DFT results

CoSi2 (cobalt disilicide), B-steps, running along a close-packed direction with triangular microfacets, on the (111) surface, fluorite (C1) lattice, unreconstructed, monolayer-high step by RPBE on rescaled PBEsol geometries (remark: the same calculation in r2SCAN+rVV10 missed its lab check) → step formation energy β per unit length extrapolated to infinite terrace width from 4.3–14.1 Å wide terraces 131.9 meV/Å